Relaxed structures from a DFT study of Sn on C's site at the 90° Shockley partial in C (Fd-3m)

They can include metastable forms and reference structures, such as a clean host or a free molecule. Learned potentials proposed many of the starting structures, and made any amorphous part.

The defect in the dipole's cell (C575Sn), relaxed in r2SCAN:
576
Lattice="12.3639 -12.4029 0.0097 13.8274 12.4029 -0.0127 0 0 10.0687" pbc="T T T"
C 12.93 -10.568 0.017
C 14.34 -10.035 0.017
C 9.925 -8.52 0.017
C 14.279 -8.492 0.012
C 11.37 -7.989 0.014
C 15.702 -7.961 0.009
C 6.926 -6.449 0.014
C 11.344 -6.437 0.01
C 15.689 -6.436 0.007
C 8.399 -5.919 0.005
C 12.801 -5.924 0.01
C 12.819 -4.38 0.008
C 17.146 -4.414 0.007
C 14.284 -3.875 0.006
C 18.594 -3.931 0.019
C 5.4 -3.835 0.006
C 9.898 -3.839 0.006
C 18.632 -2.405 0.03
C 22.833 -2.432 0.006
C 9.959 -2.286 0.008
C 14.35 -2.333 0.004
C 2.359 -1.809 0.017
C 11.474 -1.79 0.007
C 2.196 -0.244 0.033
C 11.622 -0.246 0.018
C 0.71 0.265 0.017
C 4.979 0.32 0.046
C 13.103 0.256 0.005
C 13.232 1.804 0.013
C 22.446 1.765 0.033
C 4.833 1.894 0.007
C 8.993 1.929 0.018
C 14.707 2.309 0.013
C 23.85 2.33 0.022
C 10.424 2.376 0.007
C 19.285 3.833 0.021
C 10.482 3.9 0.005
C 14.804 3.859 0.005
C 11.929 4.394 0.004
C 16.295 4.367 0.002
C 20.769 4.362 0.011
C 7.638 5.944 -0.002
C 11.954 5.925 0.003
C 16.313 5.931 0.004
C 9.08 6.432 0.011
C 13.399 6.44 0.001
C 17.78 6.477 0.015
C 9.078 7.939 0.026
C 13.383 7.981 0
C 17.761 8.029 0.007
C 10.505 8.455 0.001
C 14.82 8.508 -0.001
C 14.757 10.054 -0.001
C 11.862 10.536 -0.006
C 20.08 -1.958 0.129
C 19.31 2.214 0.099
C 8.772 0.448 0.174
C 20.421 -0.495 0.439
C 7.27 0.46 0.843
C 21.912 -0.46 1.105
C 6.944 1.945 1.139
C 7.663 -3.808 1.234
C 7.673 -2.228 1.204
C 9.261 -1.738 1.25
C 18.095 -0.328 1.229
C 15.287 0.236 1.24
C 8.323 2.475 1.248
C 5.481 4.458 1.231
C 10.776 -10.586 1.278
C 12.191 -10.05 1.279
C 12.115 -8.503 1.272
C 16.426 -8.469 1.261
C 9.159 -8.022 1.272
C 13.548 -7.98 1.271
C 9.135 -6.445 1.266
C 13.528 -6.439 1.268
C 17.842 -6.441 1.255
C 19.285 -5.96 1.265
C 6.181 -5.929 1.271
C 10.607 -5.923 1.269
C 14.972 -5.925 1.266
C 19.292 -4.463 1.277
C 10.62 -4.363 1.267
C 14.992 -4.392 1.265
C 6.17 -4.339 1.26
C 20.725 -3.982 1.317
C 12.103 -3.86 1.267
C 16.444 -3.897 1.264
C 16.502 -2.361 1.261
C 3.127 -2.313 1.277
C 12.169 -2.314 1.268
C 22.125 -1.959 1.268
C 17.954 -1.887 1.268
C 4.588 -1.754 1.284
C 13.658 -1.811 1.263
C 13.79 -0.267 1.256
C 4.436 -0.195 1.344
C 9.511 -0.189 1.312
C 24.753 0.242 1.253
C 2.892 0.296 1.305
C 10.967 0.281 1.284
C 11.092 1.831 1.271
C 15.432 1.781 1.255
C 2.716 1.857 1.269
C 21.572 2.226 1.284
C 12.551 2.327 1.268
C 16.969 2.273 1.255
C 4.102 2.405 1.259
C 17.031 3.835 1.255
C 21.507 3.824 1.266
C 12.63 3.87 1.264
C 8.344 3.959 1.258
C 18.532 4.345 1.273
C 9.782 4.423 1.262
C 14.097 4.38 1.262
C 9.8 5.932 1.268
C 14.122 5.926 1.261
C 18.532 5.937 1.265
C 11.237 6.437 1.263
C 15.582 6.445 1.26
C 11.226 7.961 1.263
C 15.564 7.999 1.259
C 12.65 8.49 1.259
C 17.017 8.541 1.261
C 12.594 10.03 1.254
C 14.005 10.567 1.256
C 13.86 12.137 1.258
C 20.725 -2.493 1.358
C 19.903 1.691 1.374
C 19.554 0.141 1.473
C 7.367 -0.156 2.317
C 22.506 0.192 2.446
C 6.204 2.471 2.435
C 12.938 -10.566 2.534
C 14.344 -10.033 2.536
C 9.917 -8.525 2.528
C 14.281 -8.493 2.529
C 11.367 -7.993 2.528
C 15.703 -7.967 2.525
C 6.921 -6.458 2.527
C 11.343 -6.44 2.526
C 15.688 -6.443 2.523
C 8.395 -5.919 2.521
C 12.801 -5.925 2.526
C 17.124 -5.941 2.518
C 12.82 -4.381 2.524
C 17.137 -4.432 2.522
C 8.397 -4.335 2.511
C 18.576 -3.969 2.527
C 14.285 -3.875 2.522
C 5.432 -3.81 2.523
C 9.892 -3.834 2.525
C 18.595 -2.486 2.536
C 22.832 -2.415 2.53
C 9.942 -2.276 2.53
C 14.351 -2.334 2.519
C 5.39 -2.214 2.515
C 2.351 -1.81 2.529
C 11.468 -1.786 2.531
C 15.816 -1.838 2.515
C 7.019 -1.694 2.45
C 15.941 -0.289 2.5
C 24.046 -0.296 2.485
C 2.191 -0.242 2.54
C 11.617 -0.244 2.545
C 17.402 0.182 2.471
C 0.717 0.266 2.524
C 13.112 0.259 2.529
C 17.651 1.734 2.535
C 13.246 1.804 2.522
C 22.36 1.763 2.506
C 4.808 1.944 2.526
C 8.96 1.879 2.517
C 14.739 2.309 2.516
C 23.817 2.321 2.514
C 10.407 2.353 2.524
C 19.266 3.818 2.549
C 10.473 3.889 2.521
C 14.815 3.858 2.517
C 6.201 3.966 2.472
C 11.925 4.388 2.52
C 16.304 4.365 2.517
C 20.762 4.352 2.524
C 7.631 4.452 2.509
C 11.951 5.921 2.52
C 16.32 5.928 2.516
C 7.639 5.95 2.52
C 9.083 6.43 2.531
C 13.397 6.438 2.518
C 17.795 6.458 2.518
C 9.082 7.931 2.546
C 13.381 7.98 2.517
C 17.776 8.036 2.514
C 10.503 8.46 2.527
C 14.818 8.506 2.516
C 14.753 10.052 2.514
C 11.855 10.542 2.51
C 19.978 -1.961 2.646
C 8.818 0.319 2.553
C 19.255 2.229 2.584
C 5.028 0.449 2.698
C 19.651 -0.474 2.934
C 6.518 0.456 3.376
C 18.142 -0.458 3.609
C 21.953 -0.324 3.735
C 6.847 1.934 3.671
C 10.76 -10.588 3.781
C 12.183 -10.053 3.787
C 12.112 -8.505 3.787
C 16.424 -8.464 3.789
C 9.166 -8.006 3.785
C 13.546 -7.982 3.787
C 9.14 -6.439 3.781
C 13.526 -6.441 3.785
C 17.844 -6.441 3.774
C 19.285 -5.953 3.787
C 6.18 -5.93 3.783
C 10.609 -5.919 3.783
C 14.969 -5.929 3.782
C 19.293 -4.453 3.796
C 10.622 -4.363 3.782
C 14.989 -4.399 3.782
C 6.17 -4.342 3.777
C 20.729 -3.97 3.816
C 12.105 -3.86 3.782
C 16.435 -3.908 3.779
C 7.658 -3.809 3.768
C 20.721 -2.47 3.848
C 16.488 -2.384 3.777
C 3.117 -2.322 3.779
C 12.173 -2.316 3.783
C 7.666 -2.225 3.751
C 17.923 -1.939 3.766
C 22.095 -1.903 3.778
C 4.556 -1.756 3.778
C 13.661 -1.81 3.778
C 9.223 -1.739 3.808
C 13.795 -0.265 3.779
C 4.287 -0.188 3.841
C 15.281 0.238 3.765
C 24.741 0.244 3.755
C 2.842 0.29 3.808
C 10.917 0.288 3.816
C 20.129 1.727 3.806
C 11.083 1.831 3.785
C 15.428 1.784 3.775
C 2.711 1.861 3.788
C 12.55 2.325 3.776
C 16.955 2.283 3.775
C 21.601 2.293 3.779
C 4.102 2.421 3.787
C 8.287 2.394 3.759
C 17.025 3.842 3.779
C 8.327 3.922 3.767
C 12.629 3.87 3.777
C 21.534 3.853 3.777
C 9.773 4.405 3.779
C 14.097 4.379 3.774
C 18.526 4.357 3.788
C 5.484 4.454 3.752
C 9.793 5.922 3.785
C 14.122 5.925 3.774
C 18.529 5.94 3.777
C 11.235 6.43 3.779
C 15.582 6.442 3.774
C 11.226 7.954 3.778
C 15.562 7.996 3.772
C 12.649 8.49 3.774
C 17.013 8.535 3.77
C 12.594 10.033 3.77
C 14.006 10.568 3.771
C 13.862 12.138 3.762
C 9.366 -0.194 3.857
C 20.501 0.162 3.966
C 6.427 -0.174 4.83
C 9.92 -8.52 5.044
C 14.279 -8.492 5.047
C 11.367 -7.99 5.046
C 15.702 -7.961 5.044
C 6.924 -6.448 5.041
C 11.343 -6.438 5.043
C 15.689 -6.436 5.042
C 8.398 -5.918 5.036
C 12.8 -5.924 5.043
C 17.129 -5.932 5.035
C 12.819 -4.38 5.042
C 17.146 -4.415 5.04
C 8.403 -4.342 5.026
C 14.284 -3.875 5.039
C 5.4 -3.836 5.035
C 9.898 -3.839 5.039
C 22.828 -2.427 5.034
C 5.342 -2.284 5.027
C 9.958 -2.286 5.041
C 14.35 -2.334 5.037
C 2.359 -1.809 5.05
C 11.473 -1.79 5.039
C 15.822 -1.841 5.029
C 6.796 -1.718 4.961
C 15.982 -0.299 4.997
C 24.091 -0.292 5.014
C 11.621 -0.246 5.048
C 17.54 0.182 4.956
C 22.647 0.187 4.977
C 13.102 0.256 5.032
C 17.682 1.725 5.005
C 13.232 1.804 5.03
C 22.414 1.764 5.023
C 4.833 1.894 5.042
C 19.299 2.219 5.005
C 14.708 2.31 5.02
C 23.831 2.33 5.027
C 10.424 2.376 5.039
C 6.206 2.451 4.968
C 19.278 3.833 5.038
C 10.482 3.9 5.039
C 14.805 3.859 5.032
C 6.197 3.956 5.001
C 7.63 4.443 5.024
C 11.929 4.394 5.036
C 16.296 4.367 5.034
C 20.764 4.363 5.033
C 7.638 5.945 5.033
C 11.953 5.925 5.037
C 16.314 5.93 5.032
C 9.08 6.432 5.046
C 13.398 6.44 5.034
C 17.781 6.475 5.025
C 13.382 7.982 5.033
C 17.762 8.028 5.024
C 10.503 8.457 5.032
C 14.82 8.508 5.032
C 14.756 10.055 5.033
C 11.857 10.539 5.025
C 12.929 -10.568 5.051
C 14.339 -10.035 5.052
C 18.593 -3.933 5.051
C 18.632 -2.408 5.058
C 20.081 -1.963 5.137
C 2.195 -0.244 5.068
C 0.708 0.265 5.051
C 4.979 0.32 5.081
C 8.993 1.93 5.051
C 9.077 7.94 5.059
C 8.772 0.448 5.208
C 20.407 -0.502 5.414
C 7.271 0.46 5.877
C 21.901 -0.459 6.118
C 20.102 1.618 6.119
C 7.675 -2.226 6.237
C 6.944 1.945 6.173
C 10.759 -10.589 6.303
C 12.181 -10.052 6.308
C 12.11 -8.504 6.305
C 16.425 -8.469 6.296
C 9.154 -8.021 6.302
C 13.546 -7.981 6.304
C 9.136 -6.439 6.298
C 13.525 -6.44 6.302
C 17.842 -6.44 6.289
C 19.284 -5.958 6.3
C 6.185 -5.911 6.296
C 10.606 -5.922 6.301
C 14.971 -5.927 6.3
C 19.291 -4.46 6.311
C 10.62 -4.362 6.3
C 14.99 -4.395 6.298
C 6.172 -4.331 6.29
C 20.723 -3.975 6.35
C 12.102 -3.861 6.3
C 16.443 -3.899 6.297
C 7.666 -3.802 6.266
C 16.499 -2.365 6.293
C 3.127 -2.314 6.309
C 12.167 -2.315 6.3
C 22.121 -1.952 6.295
C 17.955 -1.89 6.3
C 4.588 -1.755 6.317
C 13.653 -1.815 6.294
C 9.263 -1.736 6.283
C 13.781 -0.27 6.284
C 18.087 -0.332 6.259
C 9.512 -0.188 6.345
C 15.266 0.226 6.264
C 24.741 0.242 6.283
C 2.892 0.295 6.339
C 10.968 0.282 6.316
C 11.093 1.831 6.302
C 15.39 1.782 6.258
C 2.715 1.857 6.304
C 21.582 2.2 6.257
C 12.553 2.328 6.296
C 16.884 2.256 6.264
C 4.101 2.405 6.294
C 8.324 2.475 6.283
C 17.015 3.843 6.294
C 21.503 3.836 6.286
C 12.629 3.87 6.295
C 8.345 3.959 6.293
C 9.783 4.424 6.297
C 14.095 4.38 6.292
C 18.524 4.423 6.286
C 5.481 4.459 6.265
C 9.799 5.933 6.302
C 14.121 5.926 6.293
C 18.517 5.975 6.269
C 11.236 6.438 6.296
C 15.581 6.447 6.291
C 11.225 7.963 6.296
C 15.563 8 6.291
C 12.649 8.491 6.292
C 17.017 8.539 6.29
C 12.592 10.031 6.287
C 14.002 10.567 6.289
C 13.855 12.137 6.29
C 20.722 -2.482 6.385
C 4.435 -0.195 6.378
C 19.578 0.123 6.454
C 7.368 -0.156 7.351
C 8.406 -4.321 7.545
C 5.39 -2.213 7.549
C 15.793 -1.859 7.548
C 7.021 -1.693 7.485
C 15.898 -0.334 7.529
C 24.04 -0.3 7.519
C 17.32 0.128 7.497
C 22.494 0.185 7.487
C 17.348 1.624 7.547
C 22.358 1.746 7.54
C 14.716 2.31 7.549
C 23.808 2.316 7.544
C 6.204 2.471 7.47
C 6.202 3.966 7.507
C 16.292 4.372 7.55
C 7.631 4.453 7.543
C 17.773 8.042 7.549
C 14.817 8.507 7.55
C 14.753 10.052 7.548
C 11.853 10.542 7.544
C 12.931 -10.568 7.566
C 14.34 -10.034 7.569
C 9.909 -8.528 7.561
C 14.279 -8.493 7.563
C 11.362 -7.995 7.562
C 15.701 -7.968 7.559
C 6.952 -6.413 7.561
C 11.34 -6.442 7.56
C 15.687 -6.443 7.558
C 8.407 -5.893 7.555
C 12.798 -5.928 7.56
C 17.124 -5.94 7.552
C 12.816 -4.385 7.559
C 17.137 -4.43 7.557
C 18.576 -3.965 7.562
C 14.278 -3.881 7.557
C 5.433 -3.807 7.557
C 9.896 -3.827 7.56
C 18.596 -2.48 7.572
C 22.83 -2.413 7.563
C 9.945 -2.273 7.564
C 14.34 -2.347 7.553
C 2.35 -1.812 7.563
C 11.468 -1.785 7.565
C 2.189 -0.243 7.573
C 11.616 -0.244 7.579
C 0.713 0.265 7.557
C 8.82 0.319 7.587
C 13.108 0.258 7.563
C 13.238 1.804 7.555
C 4.808 1.944 7.56
C 8.962 1.879 7.551
C 10.41 2.353 7.558
C 10.474 3.89 7.556
C 14.804 3.86 7.55
C 19.275 4.126 7.568
C 11.925 4.388 7.554
C 20.78 4.431 7.556
C 11.951 5.921 7.554
C 16.315 5.936 7.55
C 7.638 5.952 7.555
C 9.082 6.433 7.566
C 13.397 6.438 7.552
C 17.787 6.476 7.552
C 9.08 7.936 7.581
C 13.381 7.98 7.55
C 10.502 8.462 7.559
C 19.978 -1.951 7.685
C 5.029 0.448 7.732
Sn 19.198 2.195 7.703
C 19.662 -0.463 7.999
C 6.519 0.456 8.411
C 18.125 -0.452 8.645
C 6.847 1.934 8.705
C 10.756 -10.592 8.821
C 12.18 -10.054 8.822
C 12.109 -8.506 8.822
C 16.424 -8.464 8.822
C 9.167 -8.005 8.824
C 13.545 -7.983 8.821
C 9.143 -6.434 8.817
C 13.524 -6.442 8.819
C 17.844 -6.44 8.809
C 19.285 -5.952 8.822
C 6.185 -5.911 8.826
C 10.61 -5.919 8.819
C 14.968 -5.93 8.817
C 10.623 -4.362 8.817
C 14.987 -4.4 8.817
C 19.293 -4.45 8.831
C 6.172 -4.334 8.817
C 12.104 -3.861 8.818
C 16.434 -3.908 8.815
C 7.662 -3.803 8.805
C 16.484 -2.386 8.813
C 3.117 -2.323 8.816
C 12.171 -2.317 8.819
C 7.667 -2.223 8.786
C 17.922 -1.937 8.804
C 22.104 -1.91 8.822
C 4.556 -1.756 8.814
C 13.656 -1.814 8.815
C 9.224 -1.737 8.843
C 13.786 -0.269 8.818
C 21.971 -0.348 8.797
C 15.262 0.227 8.806
C 24.74 0.242 8.791
C 2.841 0.289 8.841
C 11.084 1.831 8.822
C 15.38 1.785 8.836
C 2.71 1.861 8.821
C 12.551 2.326 8.816
C 16.859 2.264 8.824
C 4.101 2.421 8.821
C 8.288 2.394 8.793
C 8.327 3.922 8.802
C 12.629 3.87 8.814
C 17.005 3.851 8.808
C 21.536 3.858 8.826
C 9.773 4.405 8.813
C 14.095 4.379 8.812
C 18.519 4.441 8.838
C 5.484 4.455 8.786
C 9.794 5.923 8.819
C 14.121 5.925 8.811
C 18.514 5.982 8.842
C 11.235 6.43 8.813
C 15.581 6.445 8.811
C 11.226 7.955 8.812
C 15.561 7.997 8.808
C 12.65 8.489 8.809
C 17.012 8.534 8.809
C 12.595 10.032 8.805
C 14.006 10.568 8.805
C 13.862 12.137 8.796
C 20.728 -3.965 8.855
C 20.722 -2.462 8.892
C 4.286 -0.188 8.875
C 9.367 -0.193 8.892
C 10.918 0.288 8.852
C 21.664 2.274 8.881
C 20.548 0.116 9.098
C 20.343 1.602 9.14
C 6.427 -0.174 9.865
C 6.796 -1.718 9.997
C 15.98 -0.299 10.037
C 17.534 0.184 9.997
C 22.665 0.179 10.031
C 17.666 1.723 10.048
C 6.206 2.451 10.002
C 6.197 3.956 10.035
C 17.129 -5.931 10.07
C 8.403 -4.342 10.063
C 5.342 -2.284 10.064
C 15.821 -1.84 10.067
C 24.101 -0.295 10.057
C 7.63 4.443 10.058
